DFT results

An O atom (bonded to 3 In and 1 Ga; 2.70 Å from the defect) at interstitial H (charge -1; as a hydroxyl; nearest metals Ga at 2.3 Å, Ga at 2.4 Å, Ga at 2.7 Å, Zn at 2.7 Å and Zn at 2.7 Å) in amorphous-phase InGaZnO₄ was studied in LAK on r2SCAN geometries (remark: such values missed their lab check; a learned potential made the glass; the structure isn't a minimum in HSE06; it may ionize in a larger cell; metals trap two of the electrons, and in HSE06 such forms are almost never as stable as charge +1; includes a lasting rearrangement of the glass), where its ¹⁷O quadrupole coupling constant (C_Q) equals -1.91 MHz.